{"formula": "CdZn2STe2", "sg": "I-4m2", "case": "neutral Cd-on-Zn antisite, 30-atom cell, from the pure elements", "xc": "r²SCAN+D3(BJ)-ATM", "remark": "doubtful: it includes the strain energy of another functional's geometry", "E_f [eV]": 0.0}
{"formula": "CuRh3Fe2(10-10) surface", "sg": "P-3m1, #164", "case": "7.2 Å film", "xc": "PBEsol", "remark": "doubtful: the cells may differ in a second way, such as a distortion that only some of them made, so their differences needn't come from the stated change", "magnetization M [μB/atom]": 1.2}